1. AuAlS2 (P2/c): HSE06 theoretical band gap 1.32 eV
2. Sr2SnO2SeS (Cm), +1% biaxial strain in the (100) plane, other dimensions held: HSE06 theoretical band gap 2.98 eV